Computed values

Crystal	Symmetry	System	Method	Result
Sc2AlInN4	Pmm2	-	PBEsol	longest N bond length in the first coordination shell 2.333 Å
InGaAl6N8	Pm	+1.2% uniaxial strain along [010]	PBEsol	longest N bond length in the first coordination shell 2.140 Å; ⟨ε<sub>⊥</sub>⟩ -0.307 %